Simulation summary

At the r2SCAN+rVV10 level, Ba2GeSb4S10 in No. 135 (for T = 300 K) shows a phonon thermal conductivity along the a axis of 0.56 W/(m K), a lattice thermal conductivity along [010] of 0.56 W/(m K) and a lattice thermal conductivity κl in the c direction of 0.69 W/(m K). According to r2SCAN+U, cesium sodium chromium fluoride (Cs2NaCrF6) in No. 166 (for T = 300 K) has a lattice contribution to the thermal conductivity of 1.3 W/(m K), a κL (isotopically pure) of 1.3 W/(m K), a lattice thermal conductivity κL for 100 nm grains of 1.0 W/(m K), a lattice thermal diffusivity (D_lat) of 0.59 mm²/s, an isochoric heat capacity per unit volume of 2.15 MJ/(m³ K) and a heat-capacity-weighted anharmonic linewidth (% of frequency) of 4.9.